Computed values

With r2SCAN+rVV10, we obtain for one Na atom on a free-standing pristine SnS2 monolayer with the octahedral 1T structure (at the transition state for passing through) (remark: the spin state depends on the k-mesh) a Hirshfeld magnetic moment of Na of 0.00 Bohr magnetons and a total magnetization of 1 Bohr magnetons.